DFT results

We ran PBEsol on L12 Pt₃Ag in Pm-3m and found that its mean Fermi velocity is 4.325 10⁵ m/s.

We ran r2SCAN+D3(BJ) on NbSn₂S₄Se₂ in P3m1 and found that its energy of formation is -0.49 eV/atom.

We ran WC+SOC on AlB2P2Sb in P3m1 (remark: doubtful: the gap is so narrow that the bands may be inverted) and found that its hole mass (harmonic mean over directions) is 0.280 m_e.

We ran HSE06 on InGa₆Sb₇ in R3m and found that its calculated band gap is 0.43 eV.

When Ti₂ZrSe₂Te₄ in P3m1 (biaxially strained by -0.8% in the (0001) plane) is calculated with rVV10, the density of states within about 0.2 eV of the Fermi level is 0.715 states/eV per atom, the energy relative to the unstrained cell is 1.139 meV/atom and the mean in-plane stress, positive in tension is -0.739 GPa.

We ran PBEsol on Pd₆BiTe₂ in I4mm and found that its lowest optical phonon at the zone centre (negative if imaginary) is 45.94 cm⁻¹.

We ran OFR2 on KAgPtF₆ in P312 (biaxially strained by -1% in the (0001) plane) and found that its energy relative to the unstrained cell is 0.659 meV/atom and its mean in-plane stress, positive in tension is -0.545 GPa.

When MnRu₃Al₂ in P4/mmm is calculated with PBEsol+DMFT (remark: not the ground state), the largest lasting moment of a d shell in the paramagnet is 2.583 μB and the largest instantaneous moment of a d shell is 2.996 μB.

We ran MACE-MPA-0 (machine-learned potential) on AgCS₃ in R-3c (remark: doubtful: it relaxed to a cell whose proportions differ from the given one's by over 8%) and found that its bulk modulus is 44 GPa.

We ran r2SCAN on Zr3InN2 in P63/mmc (at 16 GPa) and found that its change in volume is -7.602 %.

We ran PBEsol on HgGa4As4S in R3m (-1.2% biaxial strain in the (10-10) plane) (remark: doubtful: the gap is so narrow that the bands may be inverted) and found that its hole mass (harmonic mean over directions) is 0.068 m_e.

When hexagonal WO₃ in P6/mmm (under +1.12% shear between [1-100] and [0001]) is calculated with SOGGA, the calculated band gap is 0.58 eV. Experimentally, WO3 (hexagonal, P6/mmm) has an optical gap of 3.17 eV (nanostructure, hydrothermal nanosheet film grown with 20% ethanol, UV-Vis Tauc plot).

When Lu₅IrIn₄ in P4/mmm is calculated with r2SCAN, the density of states within about 0.2 eV of the Fermi level is 0.576 states/eV per atom.

We ran optB88-vdW on NbWPd8 in P4/m and found that its density of states within about 0.2 eV of the Fermi level is 0.712 states/eV per atom.

When HfSn₄Se₁₀ in P-3m1 is calculated with rev-vdW-DF2, the calculated smallest direct gap is 0.752 eV.

We ran PBEsol on Ru₃Co₂Ga₅ in R-3m and found that its density of states within about 0.2 eV of the Fermi level is 0.639 states/eV per atom.

We ran GAM on Hf₂Mn₃Co in R-3m and found that its density of states within about 0.2 eV of the Fermi level is 0.936 states/eV per atom, its spin polarisation near the Fermi level is 40.74 % and its largest spin moment on one atom is 1.955 μB.

We ran PET-MAD-S 1.6 (machine-learned potential) on K₂CaZrSe₄ in P2/m and found that its shear modulus (Hill average) is 26.24 GPa, its Young's modulus (Hill average) is 64.25 GPa, its Poisson's ratio (Hill average) is 0.224, its longitudinal speed of sound in a polycrystal is 4.354 km/s, its transverse speed of sound in a polycrystal is 2.595 km/s and its elastic Debye temperature is 281.7 K.

We ran r2SCAN on Zr₃TaSe₈ in C2/m and found that its density of states within about 0.4 eV of the Fermi level is 0.324 states/eV per atom.

We ran r2SCANh on Sr₃Fe₃Si₂SbO₁₄ in P321 (collinear up-up-down state) and found that its net moment is 0.22 μB/atom.

We ran PBEsol on In₂GaYN₄ in Amm2 (remark: doubtful: the gap is so narrow that the bands may be inverted) and found that its hole mass (harmonic mean over directions) is 1.096 m_e.

When chalcopyrite CdSiAs₂ in I-42d (biaxially strained by -0.75% in the (100) plane) is calculated with vdW-DF2, the calculated band gap is 0.47 eV. Experimentally, unstrained CdSiAs2 (chalcopyrite, I-42d) has a band gap of 1.55 eV.

We ran PET-MAD-S 1.6 (machine-learned potential) on Ba₃SiAlSn₂ in Imm2 and found that its volume is 34.6 Å³/atom.

When Ca₂LaAuTe₄ in P2/m is calculated with AM05 (remark: doubtful: it includes the strain energy of another functional's geometry), the energy of formation is -1.12 eV/atom.